First-principles data

## Pb$_5$C$_3$Ge$_2$ (I-4m2), at a pressure of 3 GPa
PET-OMAD-S (machine-learned potential) results
atomic volume: 22.1 A^3/atom

## trigonal VGaC2 (P3m1)
PBE results
hole eff. mass (directional harmonic avg.): 0.789 m_0

## AlGaP$_2$ (P3m1), (0001) in-plane biaxial strain of +2%
PBE+D4 results
hole eff. mass (directional harmonic avg.): 0.276 m_0

## Sn$_3$Ge$_4$Se$_7$ (C2/m)
PBE results
average Se-site bond length (6 nearest neighbors): 2.918 angstrom

## NiMg (Pm-3m)
PBE results
remark: doubtful
mean Fermi speed: 4.060 10⁵ m/s

## Ba$_2$ZrPbO$_6$ (P4/mmm), uniaxial strain ε = -3% along [001]
PBE0@PBE results
calculated lowest direct band-gap energy E$_{dir}$: 3.423 eV

## HfVNbN$_3$ (Imm2), at a pressure of 16 GPa
MACE-MPA-0 (machine-learned potential) results
atomic volume: 10.1 A^3/atom

## Hf$_2$Zr$_2$CN$_3$ (R3m), uniaxial strain ε = +1% along [0001]
PBEsol results
density of states within about 0.2 eV of the Fermi energy: 0.280 states/eV per atom
strain energy E$_s$: 1.264 meV/atom
axial stress under uniaxial loading (tensile positive): 3.638 GPa

## Ti$_2$TaNbSe$_8$ (C2/m)
r²SCAN results
calculated band gap E$_g$: 0.00 eV

## Al2AsSb (R3m)
LDA results
lowest q = 0 optical phonon frequency ν$_{opt}$ (minus sign if imaginary): 60.36 1/cm

## HfZr$_3$O$_8$ (Amm2), (001) in-plane biaxial strain of +3%
PET-MAD-S 1.6 (machine-learned potential) results
strain energy E$_s$: 34.46 meV/atom
mean biaxial stress (tension positive): 15.63 GPa

## InGa3Se3S (P3m1), +1.6% biaxial strain in the (0001) plane
PET-MAD-S 1.6+D3(BJ) (machine-learned potential) results
atomic volume: 25.2 A^3/atom

## MnFe$_2$Ni$_9$ (Cmmm), (100) in-plane biaxial strain of +1.5%
MEAM (force field) results
strain energy E$_s$: 5.065 meV/atom
mean biaxial stress (tension positive): 4.736 GPa

## NbMoS$_4$ (Pmma), at a pressure of 2 GPa
rVV10 results
unit cell dimension a: 11.94 angstrom
lattice parameter b: 3.282 angstrom
c-axis lattice parameter: 5.691 angstrom
mass density: 4.722 g cm⁻³
mean NN distance: 2.447 angstrom

## In5Al2PAs6 (Imm2)
PBEsol results
unit cell dimension a: 4.201 angstrom
lattice parameter b: 4.201 angstrom
c-axis lattice parameter: 41.51 angstrom
mass density: 5.025 g cm⁻³
mean NN distance: 2.556 angstrom

## Ti$_3$S$_5$Se (P3m1)
PBE+D3(BJ) results
lowest q = 0 optical phonon frequency ν$_{opt}$ (minus sign if imaginary): 36.84 1/cm

## SnS (Pnma), -0.8% biaxial strain in the (010) plane
PBEsol results
strain energy E$_s$: 0.659 meV/atom
mean biaxial stress (tension positive): -0.525 GPa

## TiMoTe$_2$Se$_2$ (P-6m2)
LDA results
calculated band gap E$_g$: 0.00 eV

## Pt$_2$GeSi (Pmn2$_1$), under +2.4% shear between [001] and [100]
optB88-vdW results
density of states within about 0.2 eV of the Fermi energy: 0.238 states/eV per atom

## GeSi$_3$C$_3$Sn (P3m1), uniaxial strain ε = -0.5% along [1-100]
revPBE+D3(BJ) results
calculated band gap E$_g$: 0.00 eV

## SnCdO$_2$ (P4mm), at the lattice parameters of SnZnO$_2$
r2SCAN+D3(BJ) results
remark: doubtful
hole eff. mass (directional harmonic avg.): 1.802 m_0

## TiRh$_2$Al (P4/mmm)
RPBE results
atomic volume: 14.6 A^3/atom

## La3ScGe3 (P-6m2), at 1.5 GPa
LAK results
remark: doubtful
density of states within about 0.2 eV of the Fermi energy: 0.208 states/eV per atom

## Ta$_2$Ag (P-3m1)
MACE-MPA-0 (machine-learned potential) results
polycrystalline shear modulus in the Voigt-Reuss-Hill approximation: 36.46 GPa
Young's modulus (Voigt–Reuss–Hill average): 99.89 GPa
elastic constant C$_{11}$: 195.1 GPa
elastic constant C$_{12}$: 91.86 GPa
elastic constant C$_{13}$: 77.45 GPa
elastic constant C$_{33}$: 277.4 GPa